We ran DFT (r2SCAN) on Hg substituting for Ga in Ca3GaO (Pm-3m) (1 in 7) and found that its substitution energy E_sub is -0.12 eV. When a (100) slab of OSc6Zr2 (C2/m, monoclinic) (11.6 Å thick film) is calculated with DFT (r2SCAN), the average distance from each atom to its closest neighbor is 2.580 Å, the height difference between the highest and lowest nuclei in the film is 9.583 Å and the closest atom–atom distance is 2.176 Å. When a (111) slab of Ir3U (Pm-3m, cubic) (11.6 Å thick film) is calculated with LDA+SOC, the WF is 4.62 eV. We ran TASK on Al2Se5 (C2/m, monoclinic) and found that its hole conductivity effective mass (directional harmonic mean) is 0.916 m_e.